{"compound": "La3CSb", "space_group": "No. 221", "system": "Y substituting for La (Y_La), sublattice concentration 1/24", "method": "r²SCAN", "lattice constant a [Å]": 5.174, "mean distance from the doped site to its 2 nearest neighbours [Å]": 2.440, "change in volume per atom [%]": -0.733}
{"compound": "Ir2AuZn4", "space_group": "No. 65", "system": "Cd substituting for Zn (Cd_Zn) (11-fold site), sublattice concentration 1/16", "method": "r²SCAN", "lattice constant a [Å]": 5.939, "lattice constant b [Å]": 8.653, "lattice constant c [Å]": 4.239, "mean distance from the doped site to its 11 nearest neighbours [Å]": 2.837, "change in volume per atom [%]": 1.452}
{"compound": "FePdNi6", "space_group": "No. 187", "method": "PBEsol", "lattice constant a [Å]": 5.017, "lattice constant c [Å]": 4.074}
{"compound": "InGaAl2P4", "space_group": "No. 25", "system": "Ru substituting for Ga (Ru_Ga), sublattice concentration 1/4", "method": "r²SCAN", "lattice constant a [Å]": 3.968, "lattice constant b [Å]": 7.869, "lattice constant c [Å]": 5.514, "mean distance from the doped site to its 4 nearest neighbours [Å]": 2.300, "change in volume per atom [%]": -0.566}